First-principles data

Mn2Sr2OTe2F2 (No. 139) by HISS (remark: doubtful) -> hole eff. mass (directional harmonic avg.) 0.605 m₀
BaPbW2O8 (I-4m2) by N12 -> hole eff. mass (directional harmonic avg.) 1.828 m₀, Voigt–Reuss–Hill shear modulus 8.30 GPa, Young's modulus (Voigt–Reuss–Hill average) 23.78 GPa, c11 98.29 GPa, c12 26.62 GPa
Rb2P5N (No. 69) by PBEsol (remark: doubtful) -> hole eff. mass (directional harmonic avg.) 0.330 m₀
Zn2Cd4Se5Te (No. 156) by r2SCAN -> hole eff. mass (directional harmonic avg.) 0.307 m₀
Sn2CdMgAs4 (No. 82) by r2SCAN -> hole eff. mass (directional harmonic avg.) 0.123 m₀
MgB2C2 (No. 140) by r2SCAN (remark: doubtful) -> hole eff. mass (directional harmonic avg.) 0.379 m₀
Zn3BeMg2Te6 (No. 156) by LDA -> hole eff. mass (directional harmonic avg.) 0.277 m₀
CuLaMgP2 (No. 156) by PBEsol -> hole eff. mass (directional harmonic avg.) 0.385 m₀, Voigt–Reuss–Hill shear modulus 45.11 GPa, Young's modulus (Voigt–Reuss–Hill average) 114.6 GPa, c11 152.6 GPa, c12 46.66 GPa